PBEsol+U run on AmOCl (P4/nmm) finished: largest spin moment on one atom = 5.340 μB